Calculated properties

compound; space group; case; functional; remark; valence band maximum below the vacuum level [eV]
GeSb₂Te₄; R3m, no. 160; freestanding sheet, 2 layers; r2SCAN+rVV10; doubtful; 5.40